Calculated properties

| Compound | Symmetry | System | Theory | Remark | Result | expt. |
|---|---|---|---|---|---|---|
| Ni12AlSi3 | P4/mmm | - | DFT (LDA) | - | E_form -0.5 eV/atom | - |
| W2CoIr | Pmma, #51 | - | DFT (LDA) | - | calculated E_gap 0.0 eV | - |
| Al9Y3N2 | P-3m1, #164 | - | DFT-r2SCAN | - | V/N 18 Å³ per atom | - |
| Sc2GaZn | Fm-3m, #225 | - | DFT-PBEsol | without LO-TO splitting | highest-frequency Γ mode without LO–TO splitting 236 1/cm | - |
| Zr2PtNi3Si4 | P-4m2, #115 | - | DFT-PBEsol | - | E_form -0.9 eV/atom | - |
| BaPb2Te3 | P-3m1, #164 | -0.5% (0001) biaxial strain | DD-r2SCANH | - | threshold energy for strong absorption (10 per micrometer) 2.397 eV; reflectivity at 589 nm 38.91 %; real part of the complex refractive index at 589 nm 4.315; imaginary part of the refractive index at 589 nm 0.073; real part of the complex refractive index at 193 nm 0.912; imaginary part of the refractive index at 193 nm 1.218 | - |
| La4ZnAg2In | R-3m, #166 | - | DFT-HSE06 | - | calculated E_gap 0.0 eV | - |
| Cd2HgZnSe4 | Pm, #6 | - | DFT-PBEsol | - | V/N 27 Å³ per atom | - |
| B1 TiC | - | - | DFT-r2SCAN | - | a 4.333 Å; ρ 4.889 g/cc; mean nearest-neighbour (NN) spacing 2.166 Å; d_min(Ti–any atom) 2.166 Å | a = 4.33 Å (fcc), density = 4.938 g/cm³ (NaCl type, X-ray density) |
| Y4AuAl3 | Pmm2 | - | BEEF-vdW | - | calculated E_gap 0.0 eV | - |
| MgCdHg4S6 | Cm, #8 | - | DFT-r2SCAN | - | conduction-band effective mass 0.10 m₀ | - |
| Sn4Se3Te | - | sheet | DFT-HSE06 | - | VBM depth below vacuum 4.2 eV | - |
| SrFe2Se6 | P-31m, #162 | under 1 GPa | DFT-r2SCAN | - | DOS near EF (about ±0.2 eV) 0.371 states/eV per atom; spin polarization near the Fermi level -28.80 %; largest single-site spin moment (m_max) 2.576 μB | - |
| YNi3Si2 | P6/mmm, #191 | - | DFT-HSE06 | - | E_form -0.7 eV/atom | - |
| Rh2Ni3 | I4/mmm, #139 | - | MN15-L | - | magnetic moment 0.9 Bohr magnetons per atom | - |
| TiTa2Fe3 | P4/mmm | - | mBEEF | doubtful | E_form -0.2 eV/atom | - |
| Mn2Zr2CSi2 | I4/mmm, #139 | - | HSEsol | - | calculated E_gap 0.0 eV | - |
| LiSnCl3 | Pm, #6 | - | SevenNet-l3i5 (machine-learned potential) | - | lowest zone-centre optic mode frequency (negative when imaginary) 35.66 1/cm | - |
| In3GaAl2Sb6 | Pm | - | PET-MAD-S 1.6 (machine-learned potential) | - | V/N 32 Å³ per atom | - |
| NiRhAl4 | P3m1, #156 | - | DFT-r2SCAN | - | reflectivity at 589 nm 70.47 %; real part of the complex refractive index at 589 nm 2.075; imaginary part of the refractive index at 589 nm 4.318; real part of the complex refractive index at 193 nm 0.839; imaginary part of the refractive index at 193 nm 2.150 | - |
| Ca3FeNb2O9 | P-3m1 | at 6 GPa | DFT-r2SCAN | - | DOS near EF (about ±0.4 eV) 0.138 states/eV per atom; spin polarization near the Fermi level -91.92 %; largest single-site spin moment (m_max) 3.764 μB | - |
| TiRe2S4Se2 | P3m1, #156 | cell parameters taken from NbRe2S4Se2 | rev-vdW-DF2 | - | DOS near EF (about ±0.2 eV) 0.643 states/eV per atom | - |
| TaV3O8 | R-3, #148 | - | vdW-DF-C09 | - | E_form -2.6 eV/atom | - |
| Hf3Rh | Pm-3n, #223 | - | PET-OMat-S (machine-learned potential) | without LO-TO splitting | highest-frequency Γ mode without LO–TO splitting 207 1/cm | - |
| Sc2Pt8P | P4/mmm | at 4.5 GPa | DFT-r2SCAN | - | V/N 15 Å³ per atom | - |
| CrS | P63/mmc | -1.2% biaxial strain in the (0001) plane | DFT-PBEsol | - | calculated E_gap 0.0 eV | - |
| Zr8Ru3Zn | P4/mmm, #123 | - | MACE-MPA-0 (machine-learned potential) | - | C44 52.76 GPa; polycrystalline Poisson's ratio ν (Hill average) 0.347; longitudinal sound speed in the polycrystalline material 5.155 km s⁻¹; vt (polycrystal) 2.498 km s⁻¹; Debye temperature ΘD from the average sound velocity 310.3 K | - |
| NiPdGe2O8 | Imm2, #44 | - | DFT-PBEsol | doubtful: the average over energy may be far from the value at the Fermi level itself, and can even change the other way | DOS near EF (about ±0.4 eV) 0.355 states/eV per atom | - |
| Y3Zn2Ga | P-3m1, #164 | +0.8% (0001) biaxial strain | SevenNet-0 (machine-learned potential) | - | total energy per atom referenced to zero strain 0.807 meV atom⁻¹; avg. in-plane stress (+ = tension) 0.683 GPa | - |
| FePd2Ni | P2/m, #10 | - | DFT-PBEsol | - | DOS near EF (about ±0.2 eV) 1.001 states/eV per atom; Fermi velocity averaged over the Fermi surface 2.948 10⁵ m/s; spin polarization near the Fermi level -70.20 %; largest single-site spin moment (m_max) 3.019 μB | - |
| Ni5PbAs | P4/mmm, #123 | - | PET-OMat-S (machine-learned potential) | - | E_form 0.0 eV/atom | - |
| ordered Mg0.25Cd0.75Se | R3m, #160 | - | DFT-r2SCAN | - | conduction-band effective mass 0.13 m₀ | - |